Simulation summary

With HSE06, we obtain for an N DB with three Ga back bonds near the Si3N4/(1-100) GaN interface (1.1 Å into the GaN from interface 2) (remark: one site in one model; this method missed its lab check) an a_iso (14N, atom with the most spin, q = 0) of 35.5 MHz.
With HSE06, we obtain for V_O plus 2 N replacing 2 neighboring O, near the a-HfO2/a-In2O3 heterointerface (6.5 Å into the amorphous In2O3 from interface 1) (remark: one site in one model; involves a charge at which two N have bonded as N2 or its anion; the defect moves or rebonds away from this site; this method missed its lab check) an a_iso (14N, atom with the most spin, q = +5) of 8.4 MHz.
With HSE06, we obtain for near-interface V_Ga, fully strained (pseudomorphic) Al0.25Ga0.75N on GaN(0001) (1.6 Å into the Al0.25Ga0.75N from interface 1, the Ga face, (0001), of GaN against Al0.25Ga0.75N, at a site bonded to 4 N) (remark: one site in one model; the defect moves or rebonds away from this site; this method missed its lab check) an a_iso (14N, atom with the most spin, q = +2) of 54.7 MHz.
Calculations on defect complex of an oxygen vacancy and an added nitrogen atom near the a-ZrO2/a-Al2O3 heterointerface (0.1 Å into the amorphous Al2O3 from interface 1) with HSE06 (remark: one site in one model; this method missed its lab check) yield an a_iso (14N, atom with the most spin, q = +3) of 25.0 MHz.
With HSE06, we obtain for a Ga vacancy near the interface of SiO2 on the polar faces of Al0.25Ga0.75N (1.2 Å into the Al0.25Ga0.75N from interface 2, the N face, (000-1), of Al0.25Ga0.75N against SiO2, at a site bonded to 4 N) (remark: one site in one model; the defect moves or rebonds away from this site; this method missed its lab check) an a_iso (14N, atom with the most spin, q = -2) of 29.5 MHz.